Ga3InBa2Ge4 (space group No. 115), neutral Ge vacancy defect (v_Ge) (site 3 of 3), 30-atom supercell, referenced to the pure elements
functional: DFT-PBEsol
defect formation energy: 0.87 eV